Calculated properties

Within DFT-PBEsol, a single Pd adatom at a close-packed step on vicinal Mo(110) (remark: the same calculation in r2SCAN+rVV10 missed its lab check on metal adatoms) is found to have an adatom adsorption energy at the lower step edge, referenced to the isolated atom (negative if bound) of -5.216 eV. Within r2SCAN+rVV10, an isolated Ir adatom at the B-type step (triangular microfacet) on Pd(111) (remark: this method missed its lab check on metal adatoms; the adatom is metastable, as it's lower once it enters or rearranges the surface; the slab's magnetism may be an artefact) is found to have an adatom adsorption energy at the lower step edge, referenced to the isolated atom (negative if bound) of -5.680 eV. Within r2SCAN+rVV10, an isolated Cu adatom at the B-type step (triangular microfacet) on Mg(0001) (remark: this method missed its lab check on metal adatoms; the adatom is metastable, as it's lower once it enters or rearranges the surface) is found to have an adatom adsorption energy at the lower step edge, referenced to the isolated atom (negative if bound) of -3.470 eV. Within DFT-PBEsol, the isolated Pd adatom on Cu(111) at an A step (square microfacet) (remark: the same calculation in r2SCAN+rVV10 missed its lab check on metal adatoms) is found to have an adatom adsorption energy at the lower step edge, referenced to the isolated atom (negative if bound) of -4.412 eV. Within r2SCAN+rVV10, a single Sn adatom at a close-packed step on vicinal Au(100) (remark: this method missed its lab check on metal adatoms) is found to have an adatom adsorption energy at the lower step edge, referenced to the isolated atom (negative if bound) of -4.409 eV. Within DFT-PBEsol, a single Pt adatom at an A step (with a square microfacet) of Zr(0001) (remark: the same calculation in r2SCAN+rVV10 missed its lab check on metal adatoms) is found to have an adatom adsorption energy at the lower step edge, referenced to the isolated atom (negative if bound) of -8.436 eV. the isolated Ag adatom on Hf(0001) at an A step (square microfacet) was studied in RPBE (remark: the same calculation in r2SCAN+rVV10 missed its lab check on metal adatoms; the program warned about an electronic state; the slab's magnetism may be an artefact), where its adatom adsorption energy at the lower step edge, referenced to the isolated atom (negative if bound) equals -2.850 eV. the isolated Sb adatom on Rh(111) at an A step (square microfacet) was studied in RPBE (remark: not checked against measurements), where its adatom adsorption energy at the lower step edge, referenced to the isolated atom (negative if bound) equals -4.808 eV. an isolated Ta adatom at the B-type step (triangular microfacet) on Co(0001) was studied in r2SCAN+rVV10 (remark: this method missed its lab check on metal adatoms), where its adatom adsorption energy at the lower step edge, referenced to the isolated atom (negative if bound) equals -7.314 eV. Within RPBE, a single Pd adatom at a B step (with a triangular microfacet) of Al(111) (remark: the same calculation in r2SCAN+rVV10 missed its lab check on metal adatoms; the adatom is metastable, as it's lower once it enters or rearranges the surface) is found to have an adatom adsorption energy at the lower step edge, referenced to the isolated atom (negative if bound) of -4.435 eV. Within RPBE, a single Cu adatom at a close-packed step on vicinal Nb(110) (remark: the same calculation in r2SCAN+rVV10 missed its lab check on metal adatoms; the slab's magnetism may be an artefact) is found to have an adatom adsorption energy at the lower step edge, referenced to the isolated atom (negative if bound) of -3.359 eV. Within RPBE, an isolated Rh adatom at the B-type step (triangular microfacet) on Ag(111) (remark: the same calculation in r2SCAN+rVV10 missed its lab check on metal adatoms; the adatom is metastable, as it's lower once it enters or rearranges the surface) is found to have an adatom adsorption energy at the lower step edge, referenced to the isolated atom (negative if bound) of -3.105 eV. a single Hf adatom at a close-packed step on vicinal Ta(110) was studied in r2SCAN+rVV10 (remark: this method missed its lab check on metal adatoms; the slab's magnetism may be an artefact), where its adatom adsorption energy at the lower step edge, referenced to the isolated atom (negative if bound) equals -7.054 eV. the isolated Au adatom on Zn(0001) at an A step (square microfacet) was studied in RPBE (remark: the same calculation in r2SCAN+rVV10 missed its lab check on metal adatoms), where its adatom adsorption energy at the lower step edge, referenced to the isolated atom (negative if bound) equals -2.784 eV. Within r2SCAN+rVV10, a single Au adatom at a close-packed step on vicinal Ni(100) (remark: this method missed its lab check on metal adatoms) is found to have an adatom adsorption energy at the lower step edge, referenced to the isolated atom (negative if bound) of -4.223 eV. Within DFT-PBEsol, an isolated Fe adatom at the B-type step (triangular microfacet) on Ru(0001) (remark: the same calculation in r2SCAN+rVV10 missed its lab check on metal adatoms) is found to have an adatom adsorption energy at the lower step edge, referenced to the isolated atom (negative if bound) of -5.417 eV.